First-principles data

Q: What does PET-OMAD-S (machine-learned potential) give for dititanium carbide (Ti₂C) (Pbcn, orthorhombic)?
A: The energy of formation is -0.68 eV/atom.

Q: What does DFT-HSE06 give for scandium orthovanadate (ScVO₄) (P2/c, monoclinic)?
A: The energy of formation is -2.97 eV/atom.

Q: What does optB88-vdW give for LiZn₂ScO₄ (I-42m, tetragonal)?
A: The energy of formation is -2.42 eV/atom.

Task: estimate the DFT-HSE06 result for Hf₃VC₄ (Pm-3m, cubic) (remark: doubtful: it includes the strain energy of another functional's geometry).
Answer: energy of formation -0.83 eV/atom

Task: estimate the DFT-PBEsol result for ordered Cs₁.₅Rb₀.₅N₃I (P4, tetragonal).
Answer: energy of formation -0.71 eV/atom

Q: What does PET-OMat-S (machine-learned potential) give for Cu₃Al (I4/mmm, tetragonal)?
A: The energy of formation is -0.19 eV/atom.
In the lab, Cu3Al (phase not stated) shows a formation enthalpy of -16.8 kcal/mol, or -0.182 eV/atom (298 K).

Task: estimate the optB88-vdW result for Hf5ZrC2 (C2/m) (remark: doubtful: it includes the strain energy of another functional's geometry).
Answer: energy of formation -0.47 eV/atom

Task: estimate the DFT-HSE06 result for BaYAuTe₃ (Cmcm, orthorhombic).
Answer: energy of formation -1.46 eV/atom

Q: What does r2SCAN+D3(BJ) give for KB₂BiO₆ (R-3, rhombohedral) (remark: doubtful: it includes the strain energy of another functional's geometry)?
A: The energy of formation is -1.98 eV/atom.

Q: What does AM05 give for Li₂CaGeSe₂S₂ (Fmm2, orthorhombic)?
A: The energy of formation is -1.11 eV/atom.

Task: estimate the DFT-HSE06 result for LaRuSi3 (I4mm).
Answer: energy of formation -0.81 eV/atom

Q: What does r2SCAN+D3(BJ) give for YSc2In2N5 (Cm) (remark: doubtful: it includes the strain energy of another functional's geometry)?
A: The energy of formation is -1.28 eV/atom.

Task: estimate the DFT (LDA) result for As₂OSeS (P1, triclinic) (remark: doubtful: it relaxed to a cell whose proportions differ from the given one's by over 8%).
Answer: energy of formation -0.50 eV/atom

Q: What does DFT (LDA) give for ScBi₃Se₄Cl₄ (Cm, monoclinic) (remark: doubtful: it includes the strain energy of another functional's geometry)?
A: The energy of formation is -1.10 eV/atom.

Q: What does DFT-PBEsol give for ullmannite-type IrBiTe?
A: The energy of formation is -0.23 eV/atom.

Q: What does r2SCAN+D3(BJ)-ATM give for N₄S₅ (P2₁, monoclinic)?
A: The energy of formation is 0.63 eV/atom.

Task: estimate the DFT-HSE06 result for In₂Al₂N₃Sb (Pmm2, orthorhombic).
Answer: energy of formation -0.33 eV/atom

Task: estimate the DFT-PBEsol result for Sr₃La₄O₉ (R32, rhombohedral).
Answer: energy of formation -3.10 eV/atom

Q: What does DFT-PBEsol give for Pb₇ZnTe₈ (Pmmm, orthorhombic)?
A: The energy of formation is -0.32 eV/atom.

Task: estimate the DFT (LDA) result for Ca2Sn2SiP (P4mm) (remark: doubtful: it includes the strain energy of another functional's geometry).
Answer: energy of formation -0.48 eV/atom

Q: What does DFT-r2SCAN give for MoZr₂TiN₄ (Pmm2, orthorhombic)?
A: The energy of formation is -1.49 eV/atom.

Q: What does DFT (LDA) give for La₃YO₈ (Cm, monoclinic) (remark: doubtful: it includes the strain energy of another functional's geometry)?
A: The energy of formation is -3.31 eV/atom.

Task: estimate the DFT-PBEsol result for MgZr₂Ti (P4/mmm, tetragonal).
Answer: energy of formation 0.00 eV/atom

Task: estimate the PET-OMat-S (machine-learned potential) result for VFe₂ScN (P4/mmm, tetragonal).
Answer: energy of formation -0.31 eV/atom

Task: estimate the DFT-HSE06 result for TiRuWN3 (P-6) (remark: doubtful: it includes the strain energy of another functional's geometry).
Answer: energy of formation -0.46 eV/atom

Task: estimate the DFT-PBEsol result for MoVS₂Se₂ (P-6m2, hexagonal) (remark: doubtful: it includes the strain energy of another functional's geometry).
Answer: energy of formation -0.83 eV/atom

Task: estimate the DFT-PBEsol result for Ge₃Si₁₁ (R3m, rhombohedral).
Answer: energy of formation 0.01 eV/atom

Q: What does optB88-vdW give for Cu₃Y₃SeS₅ (P31m, trigonal) (remark: doubtful: it includes the strain energy of another functional's geometry)?
A: The energy of formation is -1.30 eV/atom.

Task: estimate the DFT-HSE06 result for Au₄Ge₄BiSb₃ (P3m1, trigonal).
Answer: energy of formation 0.13 eV/atom

Task: estimate the optB86b-vdW result for In₃BSbAs₃ (R3m, rhombohedral) (remark: doubtful: it includes the strain energy of another functional's geometry).
Answer: energy of formation 0.06 eV/atom

Q: What does DFT-HSE06 give for CsAlC₂O₆ (R-3, rhombohedral)?
A: The energy of formation is -2.00 eV/atom.

Task: estimate the vdW-DF3-opt2 result for ordered Sn₀.₂₅Ge₀.₇₅Te (P3m1, trigonal).
Answer: energy of formation -0.04 eV/atom